{"compound": "hexagonal Sc-Mn-Sn compound Sc₃Mn₃Sn₂", "space_group": "No. 187", "method": "MACE-MPA-0 (machine-learned potential)", "E_f [eV/atom]": -0.1}
{"compound": "hexagonal Au-Ag-Co-In compound AuAgCo₂In₂", "space_group": "No. 187", "method": "GGA-PBE", "remark": "not the ground state", "ρ [g cm⁻³]": 10.45, "average nearest-neighbor distance ⟨dNN⟩ [angstrom]": 2.624, "a-axis lattice constant [angstrom]": 4.627, "c-axis lattice parameter [angstrom]": 5.588, "avg. NN distance at the Co site (14 neighbors) [angstrom]": 2.985}
{"compound": "trigonal Ge₆O", "space_group": "No. 162", "method": "LDA", "atomic volume [Å³ per atom]": 17}
{"compound": "tetragonal KFeF₃ (potassium iron fluoride)", "space_group": "No. 123", "system": "+3% shear, axes [001] and [110]", "experimental value": "unstrained KFeF3 (perovskite, Pm-3m): ordered moment 4.4 μB (for Fe, neutron diffraction)", "method": "GGA-PBEsol", "DOS within ~0.4 eV of EF [states/eV per atom]": 0.664, "largest local magnetic moment (spin contribution) [μ_B]": 3.516, "ΔE vs. the undeformed cell [meV/atom]": 0.423, "shear stress σs [GPa]": 0.663}
{"compound": "orthorhombic GeSiO₄", "space_group": "No. 65", "method": "HSE06@PBE", "theoretical energy gap [eV]": 5.0}
{"compound": "orthorhombic CsLi₂Cl₃ (cesium lithium chloride)", "space_group": "No. 63", "method": "GGA-PBEsol", "average electron effective mass [m0]": 0.43}
{"compound": "hexagonal B₃V₃N₈", "space_group": "No. 174", "method": "PET-OMAD-S (machine-learned potential)", "C44 [GPa]": 54.71, "Poisson's ratio from the Hill-averaged bulk and shear moduli": 0.358, "longitudinal sound speed in the polycrystalline material [km s⁻¹]": 9.002, "transverse wave speed cT in a polycrystalline solid [km s⁻¹]": 4.232, "Debye temperature derived from elastic moduli [K]": 668.9}
{"compound": "Co2Ni2SiGe", "space_group": "Pm", "system": "+0.75% uniaxial strain along [001]", "method": "GGA-PBE", "DOS within ~0.4 eV of EF [states/eV per atom]": 0.788, "ΔE vs. the undeformed cell [meV/atom]": 0.412, "σ (uniaxial, tension positive) [GPa]": 1.443}
{"compound": "rhombohedral AlB₃N₄", "space_group": "No. 160", "system": "at a pressure of 3 GPa", "method": "GFN1-xTB (tight binding)", "atomic volume [Å³ per atom]": 7}
{"compound": "rhombohedral Li₂CdZnP₂ (lithium cadmium zinc phosphide)", "space_group": "No. 160", "method": "GGA-PBEsol", "remark": "doubtful", "static relative permittivity": 17}
{"compound": "trigonal Sb₂TeSe", "space_group": "No. 156", "method": "rVV10", "atomic volume [Å³ per atom]": 31}
{"compound": "monoclinic WMoSe₂Te₂", "space_group": "No. 6", "system": "under uniaxial strain of -2% in the [100] direction", "method": "LDA", "DOS within ~0.4 eV of EF [states/eV per atom]": 0.291}